{"compound": "AlB2-type scandium diboride", "method": "rev-vdW-DF2", "remark": "not checked against measurements", "harmonic formation enthalpy at 298 K [eV/atom]": -0.897}
{"compound": "the gas-phase dissociative ionization e⁻ + Cu(NH2)(acac) → Cu(NH2)⁺ + acac + 2 e⁻", "system": "acac: acetylacetonato", "method": "r2SCAN-D4//ωB97X-D3(BJ)", "remark": "not checked against measurements", "thermochemical onset at 0 K [eV]": 11.55}
{"compound": "RuAl", "space_group": "Pm-3m", "system": "Mg migration by the vacancy mechanism, on Al's site, paired with a vacancy of Al", "method": "PBEsol on r2SCAN geometries", "remark": "not checked against measurements; a structure wasn't relaxed in its final electronic state; an upper bound; activation energies built on it missed their lab check", "migration barrier in all three dimensions [eV]": 3.43, "highest saddle-point energy for solute jumps, relative to the most stable solute–vacancy pair [eV]": 3.23}
{"compound": "low-density a-InGaZnO₄ model with ρ = 5.53 g·cm⁻³", "system": "O atom (bonded to 1 In, 1 Ga and 1 Zn; to 1 In, 1 Ga and 2 Zn without the defect; 1.64 Å from the defect) at interstitial H (charge +1; as a hydroxyl; nearest metals Zn at 2.4 Å, Zn at 2.5 Å, Zn at 2.7 Å, In at 3.1 Å and Ga at 3.4 Å)", "method": "LAK on r2SCAN geometries", "remark": "such values missed their lab check; a learned potential made the glass; includes a lasting rearrangement of the glass; the sign means little, as η is near 1", "oxygen-17 quadrupolar coupling C_Q [MHz]": 2.95}
{"compound": "anatase TiO2 with 4 Hf for Ti in 8 formula units", "system": "one quasi-random cell, stress-free, space group P21, the ideal anatase cell's axes a ≤ b", "method": "GGA-PBEsol", "remark": "the same calculation in PBEsol on the r2SCAN+rVV10 structure missed its lab check", "ε∞,aa": 5.35, "b-axis optical permittivity": 5.35, "high-frequency dielectric constant along c": 4.96}
{"compound": "one Ir atom on free-standing graphene with a 21.8° tilt boundary of pentagons and heptagons", "method": "rev-vdW-DF2 on r2SCAN+rVV10 geometries", "remark": "not checked against measurements", "barrier to cross the sheet from its landing position [eV]": 3.58}
{"compound": "zincblende aluminum phosphide", "system": "zirconium replacing aluminum", "method": "r2SCAN with HSE06 band edges + a polaron self-interaction correction", "remark": "such peaks were too low in GaN; this method missed its lab check on levels", "emission peak energy for radiative hole capture in charge state 0 [eV]": 1.57}
{"compound": "wurtzite BeO", "space_group": "P63mc", "system": "interstitial B", "method": "r2SCAN with HSE06 band edges", "remark": "a lower state may be missing; an unsure finite-size correction; the host's gap may be too narrow", "(-/3-) level relative to the valence band maximum [eV]": 7.52, "(-/3-) level's depth below the conduction band minimum [eV]": 2.04}
{"compound": "hexagonal WC", "space_group": "P-6m2", "system": "r2SCAN structure", "method": "GGA-PBEsol", "resistivity–mean free path product for transport along a, constant-λ approximation [×10⁻¹⁶ Ω m²]": 23.8, "product of bulk resistivity and electron mean free path for current along c, with constant mean free path [×10⁻¹⁶ Ω m²]": 28.4, "ρλ product (constant mean free path, from the direction-averaged conductivity) [×10⁻¹⁶ Ω m²]": 25.2}
{"compound": "reaction RhCp(CO)2* → RhCp(CO)* + CO* on Rh(111) precovered with 1.3 (Cp) per nm²", "system": "1.57 nm² cell", "method": "r2SCAN+rVV10//rev-vdW-DF2", "remark": "the same calculation in rev-vdW-DF2 missed its lab check on clean surfaces' barriers; it may split as it lands; the slab's lower magnetic state isn't used", "activation barrier relative to the adsorbed reactant [eV]": 0.11}
{"compound": "reaction Co(EtCp)2* + H* → Co(EtCp)* + EtCpH* on Si-terminated CoSi2(111)", "system": "EtCpH: 1-ethylcyclopentadiene", "method": "harmonic transition-state theory on rev-vdW-DF2", "remark": "this method missed its lab check on barriers; the path may rise further; only an estimate, as no saddle converged", "log10 of the forward rate constant in s⁻¹ at 200 °C, per site at unit coverages": -9.0, "log10 of the forward rate constant in s⁻¹ at 300 °C, per site at unit coverages": -5.0, "log10 of the forward rate constant in s⁻¹ at 400 °C, per site at unit coverages": -2.3, "log10 of the reverse rate constant in s⁻¹ at 300 °C, per site at unit coverages": -15.4}
{"compound": "Al2O3 on cation-terminated In0.5Ga0.5As(001)", "system": "O atom (bonded to 3 Al at 1.78 to 1.91 Å; 2.8 Å from the defect's centre; 4.1 Å into the amorphous Al2O3 from the interface) at an O vacancy (charge +2; 5.8 Å into the amorphous Al2O3 from the interface) in a stack", "method": "HSE06 ΔSCF", "remark": "atoms' shifts narrowly missed their lab check; one small model of the interface; the alloy is an ordered stand-in; atoms move off their sites", "O 1s core-electron binding energy shift (ΔCEBE), zeroed at the interior average of the amorphous Al₂O₃ film without the defect [eV]": -0.05}
{"compound": "Mo self-diffusion along the Σ3 (110) twist grain boundary in bcc Mo", "method": "GGA-PBEsol", "remark": "the same calculation in r2SCAN missed its lab check", "Q = E_f + Em along [1-12] (E_f = 0 if no defect must form) [eV]": 3.71, "Q = E_f + Em along [1-1-1] (E_f = 0 if no defect must form) [eV]": 3.57, "change in diffusion activation energy from bulk to boundary (direction of lowest activation energy) [eV]": -0.65}
{"compound": "amorphous SiO₂ with 4.1 × 10¹⁴ Si-CH₃ groups/cm²", "system": "etch step (*O)3Si(CH3) + HF(g) → (*O)2SiF(CH3) + *OH (HF breaking the Si-O back bond), at the Si that starts bonded to O at 1.62, O at 1.64, O at 1.67 and C at 1.85 Å, whose 1.62 Å bond breaks, 1.45 nm² cell", "method": "HSE06-D3(BJ)//r2SCAN+rVV10 with a ωB97M-V cluster correction", "remark": "r2SCAN+rVV10 missed its lab check on barriers; may include the release of crowding strain; one patch of a glass that a learned potential made; one site of one small amorphous model", "E(TS) − E(adsorbed reactants) [eV]": 1.17, "ΔE‡ measured from the separated reactants [eV]": 0.80, "reverse barrier height [eV]": 0.91}
{"compound": "polar Pca2₁ phase of HfO₂ with 12.5 cat.% La and 12.5 cat.% Nb", "system": "stress-free, one quasi-random Hf24La4Nb4O64 cell", "method": "r2SCAN+rVV10", "remark": "not checked against measurements", "ε∞ (mean)": 4.94}
{"compound": "cyclo[CH(SiCl₂)CHCHCHCH](ad) → C5H5(ad) + SiCl₂(ad) reaction on the Si termination of TiSi(210) (unit cell with b < c < a)", "method": "RPBE//rev-vdW-DF2", "remark": "the saddle has no imaginary mode on a rigid slab; the saddle is mainly another motion than the bond's breaking", "activation barrier relative to the adsorbed reactant [eV]": 0.43}
{"compound": "titanium", "space_group": "P6₃/mmc, No. 194", "system": "Si randomly substituted for Ti, 12.0 per 100 lattice sites", "method": "GGA-PBEsol", "smallest nearest-neighbour separation between silicon atoms [Å]": 2.55, "minimum Si–Ti nearest-neighbor distance [Å]": 2.58, "smallest nearest-neighbour separation between titanium atoms [Å]": 2.61}
{"compound": "gas-phase proton-transfer reaction Ir(CH₂CHCH₂)(CO)₃ + N₂H₄ → Ir(NH₂NH)(CO)₃ + CH₃CHCH₂", "method": "PW6B95-D3(BJ)//ωB97X-D3(BJ)", "remark": "the same calculation in ωB97M-V missed its lab check on transition metals' reaction enthalpies", "298 K reaction enthalpy [kJ mol⁻¹]": 17.3}
{"compound": "substitutional aluminum (Al_Ga) with additional hydrogen near the a-SiO₂/a-InGaZnO₄ heterointerface", "system": "2.6 Å into the amorphous InGaZnO4 from interface 1", "method": "HISS", "remark": "one site in one model; not checked against measurements", "DFT reaction energy of passivation against H₂ molecules, EF at mid-gap in amorphous InGaZnO₄ (negative values exothermic) [eV]": -2.13}
{"compound": "TiF₃ on N/Ti-terminated TiN(100)", "method": "rev-vdW-DF2", "d(Ti_ads–N_surf), shortest [Å]": 1.93, "minimum Ti(ads)-Ti(surf) bond distance [Å]": 2.62, "d(F_ads–Ti_surf), shortest [Å]": 2.21, "r_max(Ti–F), adsorbate-internal bonds [Å]": 1.90}
{"compound": "amorphous phase of In-Ga-Zn-O with 1:3:6 cation stoichiometry", "system": "Zn atom (bonded to 4 O; 3.76 Å from the defect) (the lower in coupling of 2 such) at an O vacancy (charge 0; the missing O was bonded to 1 In, 1 Ga and 2 Zn; nearest metals Ga at 1.7 Å, Zn at 1.7 Å, Zn at 1.9 Å, In at 2.8 Å and Ga at 3.5 Å)", "method": "r²SCAN", "remark": "such values missed their lab check; a learned potential made the glass; the sign means little, as η is near 1", "⁶⁷Zn quadrupolar coupling constant C_Q [MHz]": -13.6, "asymmetry parameter of the nuclear quadrupole interaction": 0.92}
{"compound": "ferroelectric lithium niobate", "space_group": "R3c, No. 161", "system": "chlorine replacing oxygen", "method": "r2SCAN with HSE06 band edges", "remark": "a further charge may be stable; this method missed its lab check", "upper limit of the stable charge-state range [e]": 1, "minimum stable charge state [e]": 0.00}
{"compound": "β-ZrF4(100)", "system": "reaction ZrBr3* + F* → Zr vacancy + ZrFBr3(g) at a top Zr atom (originally bonded to 6 F), 1.54 nm² cell", "method": "rev-vdW-DF2//r2SCAN+rVV10", "remark": "not checked against measurements; a state may be metastable", "desorption energy of the volatile etch product [eV]": 1.86}
{"compound": "indium zinc oxide (amorphous, 1 In per 5 Zn)", "system": "O atom (bonded to 1 In and 3 Zn at 1.97 to 2.11 Å), defect-free, quenched sample 2", "method": "r2SCAN with semicore states", "remark": "such values missed their lab check; a learned potential made the glass", "oxygen-17 quadrupolar coupling C_Q [MHz]": 1.99}
{"compound": "A15 V₃Sb", "system": "r2SCAN structure", "method": "LAK + Boltzmann transport with a constant mean free path", "remark": "not checked against measurements", "relative resistivity change in a transverse magnetic field (orbital effect, averaged over three axes, B times mean free path of 100 T nm) [%]": 6.4, "relative resistivity change in a transverse magnetic field (orbital effect, averaged over three axes, B times mean free path of 1000 T nm) [%]": 130, "orbital LMR at B × MFP = 100 T nm (mean of three axes) [%]": 2.1, "orbital LMR at B × MFP = 1000 T nm (mean of three axes) [%]": 21}
{"compound": "Σ41 (338)[1-10] symmetric tilt grain boundary in bcc Ta", "method": "r²SCAN", "remark": "not checked against measurements; may depend on the cell's size", "work of separation per unit area [J/m^2]": 4.73}
{"compound": "amorphous In-Ga-Zn oxide (In:Ga:Zn = 10:1:1)", "system": "O atom (bonded to 2 In and 1 Ga; 2.94 Å from the defect) at an O vacancy (charge +2; the missing O was bonded to 2 In and 1 Zn; nearest metals In at 2.1 Å, Zn at 2.2 Å, In at 2.6 Å, In at 3.3 Å and In at 3.4 Å)", "method": "r²SCAN", "remark": "such values missed their lab check; a learned potential made the glass", "oxygen-17 quadrupolar coupling C_Q [MHz]": 4.47, "asymmetry parameter of the nuclear quadrupole interaction": 0.84}
{"compound": "BN/Al₂Se₃ heterobilayer with polar α-In₂Se₃-type Al₂Se₃", "system": "√7×√7 on √3×√3 cells, rotated by 11°, the polar layer strained to fit, the polar layer's dipole towards BN, which lies on its fourfold side", "method": "optB86b-vdW", "remark": "not checked against measurements", "valence band maximum with respect to the top-surface vacuum level [eV]": -4.897, "energy of the conduction band bottom with the top-side vacuum level set to zero [eV]": -3.258}
{"compound": "wurtzite aluminum nitride", "system": "phosphorus replacing aluminum, charge -3, spin 1/2, about C1 symmetry, nucleus: Al with 4 N at 1.86 to 1.96 Å and 1 P at 2.43 Å, 2.43 Å from the atom with the most spin", "method": "DD-PBE0 on HSE06 geometries", "remark": "this charge is never the stable one", "e²qQ/h of ²⁷Al [MHz]": -5.61, "N↑ − N↓ in the atom's Voronoi cell [electrons]": 0.080}
{"compound": "gas-phase ion-pair formation e⁻ + HfCl3(OPh) → HfCl2(OPh)⁺ + Cl⁻ + e⁻", "method": "r2SCAN-D4//ωB97X-D3(BJ)", "remark": "not checked against measurements", "thermochemical onset at 0 K [eV]": 8.82}
{"compound": "YPtP", "space_group": "P-6m2", "system": "r2SCAN structure", "method": "PBEsol + Boltzmann transport with a constant mean free path", "remark": "the same calculation in r2SCAN missed its lab check; a component's sign depends on the scattering that is assumed", "ordinary low-field Hall coefficient RH for B ∥ a at 295 K (negative for electrons) [×10⁻¹⁰ m³/C]": -0.601, "weak-field ordinary Hall constant at 295 K for a c-axis field (positive if hole-like) [×10⁻¹⁰ m³/C]": 10.3, "directional mean of the ordinary Hall coefficient for ωcτ ≪ 1 at 295 K (RH < 0 for electrons) [×10⁻¹⁰ m³/C]": 3.04}
{"compound": "Ru(0001)-(2×2) with 0.25 ML of O in hcp sites", "system": "C atom (bonded to 3 H and Pt, and to Ru of the surface) of intact adsorbed Pt(MeCp)Me3, coverage 0.99 per nm²", "method": "RPBE ΔSCF on r2SCAN+rVV10 geometries", "remark": "not checked against measurements; partly dissociated, with a bond stretched by over 18%", "C 1s core-level shift with respect to C bound to 3 H and Pt in gaseous Pt(MeCp)Me3 after adding the adsorbate-free surface's work function [eV]": -0.46}